{"formula": "bilayer of H-WSTe (S-W-Te from the bottom) on H-WSTe (Te-W-S from the bottom) in AbA AcA stacking", "case": "stacking written from the bottom layer up, anion sites capitalized", "xc": "DFT-LDA", "remark": "not checked against measurements", "energy relative to AbA BaB stacking [meV per unit cell]": 65.64, "interlayer spacing between the facing atomic planes [Å]": 3.560}